DFT results

Compound & Case & Theory & Remark & Oxygen-17 quadrupolar coupling C_Q [MHz] & Electric field gradient asymmetry parameter \\
\hline
amorphous InGaZnO4 of low density (5.53 g/cm³) & O atom (neighbours Ga at 1.90 Å (which has 4 O), Zn at 1.95 Å (5 O), In at 2.07 Å (4 O); 2.65 Å from the defect) at an O vacancy holding one H (charge +1; as H on metal; the missing O was bonded to 4 In; nearest metals In at 2.2 Å, In at 2.3 Å, In at 2.5 Å, In at 2.5 Å and Ga at 3.5 Å) & r²SCAN & such values missed their lab check; a learned potential made the glass & 4.36 & 0.45 \\